First-principles data

crystal, case, method, remark, QCC C_Q for In-115 [MHz], EFG asymmetry parameter η
amorphous InGaZnO4, "In atom (with a share of the trapped electrons; neighbours O at 2.12, 2.18, 2.19 and 2.27 Å; nearest metal Ga at 2.69 Å; 5.23 Å from the defect) at interstitial H (charge -1; as a hydroxyl; nearest metals Ga at 2.4 Å, Zn at 2.7 Å, In at 2.7 Å, Ga at 2.9 Å and Ga at 3.0 Å)", HSE06 on r2SCAN geometries, "such values missed their lab check, which had only other elements; a learned potential made the glass; metals trap two of the electrons, and in HSE06 such forms are almost never as stable as charge +1; includes a lasting rearrangement of the glass", 236, 0.77